Computed values

GGA-PBEsol gives a neutral yttrium antisite on the platinum site (Y_Pt) (next to 3 Ga, 1 Pd, 3 Pt and 4 Y) in intermetallic Y2Pt3PdGa2 in #156 (32-atom cell) a mean density of states in a window of roughly ±0.4 eV centred on EF of 0.491 states/eV per atom.